Calculations on an O atom (neighbours Zn at 2.06 Å (which has 5 O), In at 2.10 Å (5 O), In at 2.14 Å (6 O), In at 2.30 Å (7 O)) in amorphous InGaZnO4 (cooled at 270 K/ps) (defect-free, quenched sample 4, 1 eV broadening, energy scale calibrated to ZnO's measured peak) with LAK with a full core hole on r2SCAN geometries (remark: such values missed their lab check; a learned potential made the glass) yield an onset of the O K-edge absorption (where the cross-section reaches 0.25 Mb) of 531.54 eV, a centroid of the O K-edge absorption (over 528 to 548 eV) of 538.43 eV, a peak energy of the O K-edge absorption (1st of 3 peaks) of 533.3 eV, a peak energy of the O K-edge absorption (2nd of 3 peaks) of 535.8 eV and a peak energy of the O K-edge absorption (3rd of 3 peaks) of 539.7 eV.